{"compound": "orthorhombic perovskite calcium titanate", "system": "uniaxial strain ∥ [001]: +1%", "method": "PBEsol", "calculated minimum direct band gap [eV]": 2.416, "measured": "unstrained CaTiO3 (orthorhombic perovskite, Pnma): smallest direct gap 3.5 eV (Gamma-Gamma, approximate)"}
{"compound": "HfCo2PtSi4", "space_group": "Pm, No. 6", "method": "SevenNet-0 (machine-learned potential)", "enthalpy of formation [eV atom⁻¹]": -0.55}
{"compound": "Ti5C2N3", "space_group": "R-3m, No. 166", "system": "-2% equibiaxial strain in (0001)", "method": "MS2", "calculated band gap [eV]": 0.00}
{"compound": "Mg2CoZn2O5", "space_group": "R-3m", "method": "PBE+U", "highest spin magnetic moment among all atomic sites [μ_B]": 2.710}
{"compound": "Cu2CdSiO4", "space_group": "P-3m1, No. 164", "method": "PBEsol", "density [g/cm3]": 5.862, "average nearest-neighbor distance [Å]": 1.883, "lattice parameter along the a axis [Å]": 3.026, "c-axis lattice parameter [Å]": 11.85, "average distance from the Cd site to its 6 nearest neighbors [Å]": 2.217}
{"compound": "MgZnO2", "space_group": "R-3m", "system": "-1% uniaxial strain along [11-20]", "method": "rigid-ion Morse (force field)", "E(ε) − E(0) [meV atom⁻¹]": 0.806, "σ (uniaxial, tension positive) [GPa]": -2.799}
{"compound": "AuV3O8", "space_group": "P21/m, No. 11", "method": "r²SCAN", "highest spin magnetic moment among all atomic sites [μ_B]": 0.000}
{"compound": "Ba2SnPbO6", "space_group": "P4/mmm, No. 123", "method": "r²SCAN", "enthalpy of formation [eV atom⁻¹]": -2.17}
{"compound": "BeCo2Ge", "space_group": "Fm-3m, No. 225", "method": "RPBE", "mean density of states in a window of roughly ±0.2 eV centred on E_F [states/eV per atom]": 0.533, "mean Fermi speed [10⁵ m/s]": 2.710}
{"compound": "SrPbZr2O6", "space_group": "Pmm2, No. 25", "system": "uniaxial strain ∥ [010]: -1.2%", "method": "PBE", "calculated band gap [eV]": 3.41}
{"compound": "kesterite Ag2ZnGeS4", "method": "PBE+D3(BJ)", "enthalpy of formation [eV atom⁻¹]": -0.48, "measured": "Ag2ZnGeS4 (phase not stated): formation enthalpy -448.9 kJ/mol (298.15 K, from equilibrium with GeS, Ge and ZnS, extrapolated from about 500 K, EMF of galvanic cells)"}
{"compound": "In2Ge4O11", "space_group": "P-1, No. 2", "method": "rev-vdW-DF2", "enthalpy of formation [eV atom⁻¹]": -1.59}